compound & space group & method & result & measured \\
\hline
ScGd$_{3}$O$_{6}$ & Ia$\bar{3}$, cubic & r²SCAN & volumetric mass density 6.90 g/cm³; energy above the convex hull of competing phases 42 meV per atom; atomization energy per atom 7.03 eV atom⁻¹ & - \\
HgCu$_{2}$GeTe$_{2}$S$_{2}$ & C2, monoclinic & r²SCAN & volumetric mass density 6.22 g/cm³; atomization energy per atom 3.06 eV atom⁻¹ & - \\
Bi$_{2}$Cs$_{5}$Sb$_{2}$ & C2/m, monoclinic & r²SCAN+rVV10 & volumetric mass density 5.26 g/cm³; energy above the convex hull of competing phases 2 meV per atom; atomization energy per atom 2.20 eV atom⁻¹; density of states at the Fermi level 0.53 per eV per atom & - \\
half-Heusler MgPtSb & F-43m & GGA-PBEsol & volumetric mass density 9.16 g/cm³; energy above the convex hull of competing phases -90 meV per atom; density of states at the Fermi level 0.42 per eV per atom & - \\
UMg$_{2}$SrN$_{4}$ & I$\bar{4}$2m, tetragonal & r²SCAN & volumetric mass density 6.16 g/cm³; energy above the convex hull of competing phases 283 meV per atom; atomization energy per atom 4.75 eV atom⁻¹ & - \\
orthorhombic barium orthosilicate & Pnma, orthorhombic & r²SCAN & volumetric mass density 5.44 g/cm³; energy above the convex hull of competing phases -76 meV per atom; atomization energy per atom 6.14 eV atom⁻¹ & density 5.4 g/cm³ \\
RhMn$_{4}$S$_{8}$ & C2/m, monoclinic & r²SCAN & volumetric mass density 4.22 g/cm³; energy above the convex hull of competing phases 44 meV per atom; atomization energy per atom 4.03 eV atom⁻¹; density of states at the Fermi level 0.10 per eV per atom & - \\
SbTe & P$\bar{3}$m1, trigonal & r²SCAN+D4 & volumetric mass density 6.34 g/cm³; energy above the convex hull of competing phases 3 meV per atom; density of states at the Fermi level 0.02 per eV per atom & - \\